DFT results

4H-SiC, Pt_Si, 4H polytype, charge -1, spin 3/2, on the hexagonal site of Si, about C3v symmetry, nucleus: C with 3 Si at 1.84 Å and 1 Pt at 2.09 Å, 2.09 Å from the atom with the most spin by r²SCAN on HSE06 geometries (remark: in a test radical the isotropic part was over 25% off the all-electron value) -> isotropic ¹³C hyperfine coupling constant 17.9 MHz, dipolar part of the ¹³C hyperfine interaction, (A∥ − A_iso)/2 6.41 MHz